Calculated properties

Within strained cells' levels (r2SCAN, without spin-orbit coupling), TlPt2Se3 (P-3m1) is found to have an electrons' deformation potential of 1.3 eV.
OsSn (P213, #198) (temperature: 300, grain: 50, mass of: Os, mass: 101.1) was studied in Boltzmann equation in r2SCAN, with Os's mass set to 101.1, where its mean lattice thermal conductivity at 300 K by the Boltzmann equation in r2SCAN, with one element's mass changed equals 4.43 W/(m K), its lattice thermal conductivity in its best direction at 300 K by the Boltzmann equation in r2SCAN, with one element's mass changed equals 4.43 W/(m K), its lattice thermal conductivity in its worst direction at 300 K by the Boltzmann equation in r2SCAN, with one element's mass changed equals 4.43 W/(m K), its ratio of the best direction's lattice thermal conductivity to the worst's at 300 K by the Boltzmann equation in r2SCAN, with one element's mass changed equals 1.00, its mean lattice thermal conductivity with one isotope of each element at 300 K by the Boltzmann equation in r2SCAN, with one element's mass changed equals 4.48 W/(m K) and its mean width of the phonons, as a share of their frequency, at 300 K by the Boltzmann equation in r2SCAN, with one element's mass changed equals 1.25 %.